Computed values

At the r²SCAN level, RuAl$_7$ (P2/m) shows an average of the 12 shortest interatomic distances from the Ru site of 2.732 Å.